Calculated properties

[DFT-r2SCAN] monoclinic HfO2 [P2_1/c], F_i–S_O center, ground-state configuration in each charge state (remark: not checked against measurements): lowest principal value of the elastic dipole (positive if it expands the crystal) (charge -1, Fermi level at the valence band top) = 5.8 eV, middle principal value of the elastic dipole (positive if it expands the crystal) (charge -1, Fermi level at the valence band top) = 13.5 eV, highest principal value of the elastic dipole (positive if it expands the crystal) (charge -1, Fermi level at the valence band top) = 22.2 eV
[DFT-r2SCAN] alpha-Al2O3, v_Al–Mg_Al center, ground-state configuration in each charge state (remark: the pair may not be bound; the supercell may bias an open shell's anisotropy; not checked against measurements): lowest principal value of the elastic dipole (positive if it expands the crystal) (charge -3, Fermi level at the valence band top) = 5.8 eV, middle principal value of the elastic dipole (positive if it expands the crystal) (charge -3, Fermi level at the valence band top) = 21.6 eV, highest principal value of the elastic dipole (positive if it expands the crystal) (charge -3, Fermi level at the valence band top) = 25.5 eV